First-principles data

amorphous Al2O3 film surface with an areal OH density of 7.2/nm², reaction PCl3 → PCl2* + Cl*, 1.11 nm² cell / HSE06-D3(BJ)//r2SCAN+rVV10 (remark: r2SCAN+rVV10 missed its lab check on barriers; a lower path may exist; includes a surface proton's move; one patch of a glass that a learned potential made; the slab has a lower form) / reaction barrier from the adsorbed state 1.24 eV
amorphous Si3N4 with 4.3 NH2 and 4.3 NH per nm², reaction N-H* + SiH3(nBu) → N-SiH2(nBu)* + H2 (SiH3(nBu) = butylsilane), 1.16 nm² cell / ωB97M-V//r2SCAN+rVV10 (remark: r2SCAN+rVV10 missed its lab check on barriers; its edge-sharing tetrahedra may be unusually reactive; one patch of a glass that a learned potential made; the slab has a lower form) / reaction barrier from the adsorbed state 1.72 eV / transition-state level, with the zero of energy at the separated reactants 0.95 eV
bare Ru(0001) facet, reaction N2H4 → NH2* + NH2* (dissociative adsorption), 1.01 nm² cell / RPBE//r2SCAN+rVV10 (remark: r2SCAN+rVV10 missed its lab check on barriers) / energy barrier measured from the adsorbed state 0.29 eV / ΔE‡ measured from the infinitely separated reactants -0.47 eV / reverse activation energy 1.84 eV
α-cristobalite SiO2(101) surface with 4.9 single silanols/nm², etch step (*O)Si(OH)3 + H2O(g) + NH3(g) → *OH + NH3(g) + Si(OH)4(g) (H2O breaking the last Si-O back bond, with NH3 as the proton's relay; once the site has reacted with 2 H2O), 1.63 nm² cell / HSE06-D3(BJ)//r2SCAN+rVV10 with a ωB97M-V cluster correction (remark: r2SCAN+rVV10 missed its lab check on barriers) / activation energy Ea with respect to the adsorbed reactant state 1.20 eV / transition-state energy minus the sum of the isolated reactant energies -0.02 eV / backward barrier from a reaction intermediate 0.88 eV / overall reaction barrier, taken as the greatest climb from any state to a later one on the energy profile including desorption 1.93 eV